| Crystal | System | Functional | Remark | Result |
|---|---|---|---|---|
| SiH2(NEt2)2 adsorbed on bare Mo(110) | undissociated, 0.65 molecules/nm² | rev-vdW-DF2 | at best metastable, as a reacted form is lower in r2SCAN+rVV10 | shortest bond from adsorbate Si to surface Mo 2.49 Å |
| SiF3 adsorbed on Si-terminated hexagonal MoSi2(10-11) | - | rev-vdW-DF2 | - | shortest bond from adsorbate Si to surface Mo 2.56 Å; longest F-Si bond length within the adsorbate 1.64 Å |
| SiBrI₂ adsorbed on the (110) facet of Mo₃Si with Si as the terminating layer | - | rev-vdW-DF2 | - | shortest bond from adsorbate Si to surface Mo 2.47 Å; shortest bond from adsorbate I to surface Mo 2.96 Å; Br-Si bond length within the adsorbate 2.27 Å; Si-I bond length within the adsorbate 2.68 Å |
| SiClF₂ adsorbed on the (110) facet of Mo₅Si₃ with Si as the terminating layer | - | rev-vdW-DF2 | - | shortest bond from adsorbate Si to surface Mo 2.46 Å; shortest bond from adsorbate Cl to surface Mo 2.66 Å; longest F-Si bond length within the adsorbate 1.62 Å; Si-Cl bond length within the adsorbate 2.17 Å |